DFT results

rev-vdW-DF2 run on (101)-oriented alpha-cristobalite SiO₂ with 4.9 Q3 Si-OH surface sites per nm², band of the bend of CH bonded to two C and Hf (mixed with the C-C stretch of CH bonded to two C and Hf; the 3rd highest in wavenumber of 5 such; 2 modes per cell) at the reacting site before the step O-Hf(C5H5)(OH)2* + H2O → O-Hf(OH)3* + CpH (earlier: HfCp(NMe2)3 binds at O-H and loses NMe2 as HNMe2, then H2O replaces the grafted group's NMe2 with OH, releasing HNMe2 (twice)), supercell cross-section 1.6 nm² (remark: not checked against measurements) finished: infrared intensity (per cell, field normal to the surface) = 5.5 km/mol